Ir2TiO7 (P2_1/c) by r²SCAN+rVV10 → largest atomic magnetic moment 0.22 μ_B, μ0M 0.00 T, magnitude of the spin polarization at the Fermi level 0.00 %, ferromagnetic stabilization energy relative to the lowest competing magnetic order -12 meV per magnetic atom
Sc2CS (R-3m) by r²SCAN → enthalpy of formation -1.55 eV per atom
GeReTeS2 (P2_1/c) by HSE06 → calculated band-gap energy 0.96 eV
WMnSrO6 (P2_1/c) by r²SCAN+U (remark: the magnetic order is undecided) → net magnetization 0.33 μB per atom